First-principles data

Zn2AuInO4 (P-6m2) / the RPA on a reaction (on r²SCAN's orbitals, with some energies from r²SCAN) (remark: with the correction of another form of a product) / energy to give off solid Zn by the RPA 3.26 eV per Zn atom
Rh3Pt5Zn4 (P4/mmm), reaction: release_Zn / the RPA on a reaction (on r²SCAN's orbitals) / energy to give off solid Zn by the RPA 0.98 eV per Zn atom